DFT results

amorphous InGaZnO4 (cooled at 3 K/ps), Zn atom (bonded to 4 O; 2.51 Å from the defect) at interstitial H (charge -1; as H on metal; nearest metals Zn at 1.8 Å, In at 1.9 Å, Zn at 2.5 Å, In at 3.4 Å and Zn at 3.5 Å)
functional: r2SCAN meta-GGA
remark: not checked against measurements; a learned potential made the glass; usually not the lowest form at this charge; includes a lasting rearrangement of the glass; without the cell's charged background, about 0.2 eV higher per unit of positive charge; with the core hole its sign may differ
initial-state Zn 1s binding-energy shift (relative to its element's mean in the defect-free film): 0.25 eV
initial-state Zn 1s binding-energy shift (relative to the same atom without the defect): 0.15 eV

amorphous In-Zn oxide (In:Zn = 2:1), Zn atom (bonded to 5 O; 2.64 Å from the defect) at interstitial H (charge +1; as a hydroxyl; nearest metals Zn at 2.3 Å, In at 2.6 Å, In at 2.6 Å, Zn at 2.6 Å and In at 2.9 Å)
functional: r2SCAN meta-GGA
remark: not checked against measurements; a learned potential made the glass; without the cell's charged background, about 0.2 eV higher per unit of positive charge; with the core hole its sign may differ
initial-state Zn 1s binding-energy shift (relative to its element's mean in the defect-free film): -0.04 eV
initial-state Zn 1s binding-energy shift (relative to the same atom without the defect): 0.15 eV

amorphous gallium-zinc oxide (1:5 Ga:Zn), Zn atom (bonded to 4 O and 1 H; to 4 O without the defect; 2.23 Å from the defect) at interstitial H (charge -1; as H on metal; nearest metals Zn at 1.6 Å, Zn at 1.7 Å, Zn at 2.2 Å, Zn at 2.8 Å and Zn at 3.2 Å)
functional: r2SCAN meta-GGA
remark: not checked against measurements; a learned potential made the glass; usually not the lowest form at this charge; includes a lasting rearrangement of the glass; without the cell's charged background, about 0.2 eV higher per unit of positive charge; with the core hole its sign may differ
initial-state Zn 1s binding-energy shift (relative to its element's mean in the defect-free film): -0.12 eV
initial-state Zn 1s binding-energy shift (relative to the same atom without the defect): 0.00 eV

amorphous InGaZnO_x (In/Ga/Zn molar ratio 2/1/3), Zn atom (bonded to 4 O; 3.60 Å from the defect) at an O vacancy (charge 0; the missing O was bonded to 1 In and 2 Zn; nearest metals In at 1.2 Å, Zn at 2.3 Å, Zn at 2.4 Å, In at 3.0 Å and Zn at 3.1 Å)
functional: r2SCAN meta-GGA
remark: not checked against measurements; a learned potential made the glass; includes a lasting rearrangement of the glass; with the core hole its sign may differ
initial-state Zn 1s binding-energy shift (relative to its element's mean in the defect-free film): -0.07 eV
initial-state Zn 1s binding-energy shift (relative to the same atom without the defect): -0.19 eV

amorphous indium-zinc oxide (1:3 In:Zn), Zn atom (bonded to 4 O; 3.15 Å from the defect) at an O vacancy (charge 0; the missing O was bonded to 1 In and 3 Zn; nearest metals Zn at 1.6 Å, Zn at 1.8 Å, In at 1.9 Å, Zn at 3.1 Å and Zn at 3.2 Å)
functional: r2SCAN meta-GGA
remark: not checked against measurements; a learned potential made the glass; it may ionize in a larger cell; with the core hole its sign may differ
initial-state Zn 1s binding-energy shift (relative to its element's mean in the defect-free film): 0.21 eV
initial-state Zn 1s binding-energy shift (relative to the same atom without the defect): 0.19 eV

amorphous In-Ga-Zn oxide (In:Ga:Zn = 1:3:6), Zn atom (bonded to 4 O; 3.25 Å from the defect) at an O vacancy holding one H (charge +1; as H on metal; the missing O was bonded to 1 Ga and 3 Zn; nearest metals Zn at 1.7 Å, Zn at 1.9 Å, Zn at 2.2 Å, Ga at 2.9 Å and Zn at 2.9 Å)
functional: r2SCAN meta-GGA
remark: not checked against measurements; a learned potential made the glass; without the cell's charged background, about 0.2 eV higher per unit of positive charge; with the core hole its sign may differ
initial-state Zn 1s binding-energy shift (relative to its element's mean in the defect-free film): 0.50 eV
initial-state Zn 1s binding-energy shift (relative to the same atom without the defect): 0.38 eV

amorphous indium-zinc oxide (1:5 In:Zn), Zn atom (bonded to 4 O; 3.68 Å from the defect) at an O vacancy holding two H (charge +2; as one H on metal and a hydroxyl; the missing O was bonded to 1 In and 3 Zn; nearest metals Zn at 1.9 Å, Zn at 2.2 Å, In at 2.3 Å, Zn at 2.8 Å and Zn at 3.1 Å)
functional: r2SCAN meta-GGA
remark: not checked against measurements; a learned potential made the glass; without the cell's charged background, about 0.2 eV higher per unit of positive charge; with the core hole its sign may differ
initial-state Zn 1s binding-energy shift (relative to its element's mean in the defect-free film): -0.17 eV
initial-state Zn 1s binding-energy shift (relative to the same atom without the defect): -0.02 eV

amorphous gallium-zinc oxide (1:2 Ga:Zn), Zn atom (with a share of the trapped electrons; neighbours O at 1.98, 2.04 and 2.04 Å; nearest metal Zn at 2.49 Å; 1.51 Å from the defect) at an O vacancy (charge 0; the missing O was bonded to 4 Zn; nearest metals Zn at 1.5 Å, Zn at 1.5 Å, Zn at 1.8 Å, Ga at 2.9 Å and Zn at 3.0 Å)
functional: r2SCAN meta-GGA
remark: not checked against measurements; a learned potential made the glass; with the core hole its sign may differ
initial-state Zn 1s binding-energy shift (relative to its element's mean in the defect-free film): 0.55 eV
initial-state Zn 1s binding-energy shift (relative to the same atom without the defect): 0.82 eV

amorphous indium-zinc oxide (1:1 In:Zn), Zn atom (bonded to 4 O; 3.33 Å from the defect) at interstitial H (charge -1; as H on metal; nearest metals Zn at 1.7 Å, Zn at 1.8 Å, In at 2.2 Å, Zn at 3.3 Å and Zn at 3.3 Å)
functional: r2SCAN meta-GGA
remark: not checked against measurements; a learned potential made the glass; usually not the lowest form at this charge; includes a lasting rearrangement of the glass; without the cell's charged background, about 0.2 eV higher per unit of positive charge; with the core hole its sign may differ
initial-state Zn 1s binding-energy shift (relative to its element's mean in the defect-free film): -0.28 eV
initial-state Zn 1s binding-energy shift (relative to the same atom without the defect): -0.10 eV

amorphous InGaZnO_x (In/Ga/Zn molar ratio 4/2/3), Zn atom (bonded to 4 O; to 3 O without the defect; 3.46 Å from the defect) at interstitial H (charge -1; as H on metal; nearest metals In at 1.9 Å, In at 1.9 Å, Zn at 3.5 Å, Zn at 3.5 Å and In at 3.6 Å)
functional: r2SCAN meta-GGA
remark: not checked against measurements; a learned potential made the glass; usually not the lowest form at this charge; includes a lasting rearrangement of the glass; without the cell's charged background, about 0.2 eV higher per unit of positive charge; with the core hole its sign may differ
initial-state Zn 1s binding-energy shift (relative to its element's mean in the defect-free film): 0.16 eV
initial-state Zn 1s binding-energy shift (relative to the same atom without the defect): -0.55 eV

amorphous InGaZnO_x (In/Ga/Zn molar ratio 2/1/2), Zn atom (bonded to 4 O; 2.79 Å from the defect) at interstitial H (charge -1; as a hydroxyl; nearest metals In at 2.6 Å, In at 2.6 Å, Zn at 2.7 Å, Zn at 2.8 Å and Zn at 3.0 Å)
functional: r2SCAN meta-GGA
remark: not checked against measurements; a learned potential made the glass; it may ionize in a larger cell; metals trap two of the electrons, and in HSE06 such forms are almost never as stable as charge +1; includes a lasting rearrangement of the glass; without the cell's charged background, about 0.2 eV higher per unit of positive charge; with the core hole its sign may differ
initial-state Zn 1s binding-energy shift (relative to its element's mean in the defect-free film): 0.46 eV
initial-state Zn 1s binding-energy shift (relative to the same atom without the defect): 0.35 eV

amorphous InGaZnO_x (In/Ga/Zn molar ratio 1/3/2), Zn atom (bonded to 4 O; 3.76 Å from the defect) at an O vacancy (charge 0; the missing O was bonded to 1 In and 2 Ga; nearest metals Ga at 1.5 Å, Ga at 1.6 Å, In at 2.7 Å, Zn at 3.3 Å and In at 3.5 Å)
functional: r2SCAN meta-GGA
remark: not checked against measurements; a learned potential made the glass; with the core hole its sign may differ
initial-state Zn 1s binding-energy shift (relative to its element's mean in the defect-free film): -0.06 eV
initial-state Zn 1s binding-energy shift (relative to the same atom without the defect): 0.00 eV

amorphous InGaZnO_x (In/Ga/Zn molar ratio 3/1/2), Zn atom (neighbours O at 1.99, 2.06, 2.09 and 2.44 Å; H at 1.71 Å; nearest metal Zn at 2.85 Å; 1.71 Å from the defect) at interstitial H (charge -1; as H on metal; nearest metals Zn at 1.7 Å, In at 1.9 Å, In at 2.8 Å, Zn at 3.0 Å and Zn at 3.2 Å)
functional: r2SCAN meta-GGA
remark: not checked against measurements; a learned potential made the glass; usually not the lowest form at this charge; includes a lasting rearrangement of the glass; without the cell's charged background, about 0.2 eV higher per unit of positive charge; with the core hole its sign may differ
initial-state Zn 1s binding-energy shift (relative to its element's mean in the defect-free film): 0.74 eV
initial-state Zn 1s binding-energy shift (relative to the same atom without the defect): 0.07 eV

amorphous InGaZnO_x (In/Ga/Zn molar ratio 1/1/2), Zn atom (bonded to 4 O; 3.91 Å from the defect) at an O vacancy holding one H (charge +1; as H on metal; the missing O was bonded to 1 In, 1 Ga and 2 Zn; nearest metals In at 2.0 Å, Zn at 2.3 Å, Zn at 2.4 Å, Ga at 2.7 Å and Zn at 3.5 Å)
functional: r2SCAN meta-GGA
remark: not checked against measurements; a learned potential made the glass; includes a lasting rearrangement of the glass; without the cell's charged background, about 0.2 eV higher per unit of positive charge; with the core hole its sign may differ
initial-state Zn 1s binding-energy shift (relative to its element's mean in the defect-free film): -0.22 eV
initial-state Zn 1s binding-energy shift (relative to the same atom without the defect): 0.11 eV

amorphous indium-zinc oxide (1:2 In:Zn), Zn atom (bonded to 4 O; 2.89 Å from the defect) at an O vacancy (charge 0; the missing O was bonded to 2 In and 2 Zn; nearest metals Zn at 1.7 Å, In at 1.8 Å, In at 2.1 Å, Zn at 2.9 Å and Zn at 3.5 Å)
functional: r2SCAN meta-GGA
remark: not checked against measurements; a learned potential made the glass; it may ionize in a larger cell; with the core hole its sign may differ
initial-state Zn 1s binding-energy shift (relative to its element's mean in the defect-free film): 0.06 eV
initial-state Zn 1s binding-energy shift (relative to the same atom without the defect): -0.11 eV

amorphous InGaZnO_x (In/Ga/Zn molar ratio 1/4/1), Zn atom (bonded to 5 O; to 4 O without the defect; 3.94 Å from the defect) at an O vacancy holding two H (charge +2; as one H on metal and a hydroxyl; the missing O was bonded to 1 In and 2 Ga; nearest metals Ga at 1.6 Å, Ga at 2.0 Å, In at 2.6 Å, Ga at 3.2 Å and Ga at 3.3 Å)
functional: r2SCAN meta-GGA
remark: not checked against measurements; a learned potential made the glass; without the cell's charged background, about 0.2 eV higher per unit of positive charge; with the core hole its sign may differ
initial-state Zn 1s binding-energy shift (relative to its element's mean in the defect-free film): -0.06 eV
initial-state Zn 1s binding-energy shift (relative to the same atom without the defect): 0.00 eV